Computed values

bixbyite In2O3 [Ia-3], Si on In's site next to Si on In's site
functional: HSE06
remark: shallow levels aren't counted
highest stable charge: 3 e
lowest stable charge: 2 e

monoclinic HfO2 [P2_1/c, no. 14], Ba_Hf-Ba_Hf pair
functional: HSE06
remark: a lower state of Ba_Hf–Ba_Hf(+1) may be missing; shallow levels aren't counted
highest stable charge: 1 e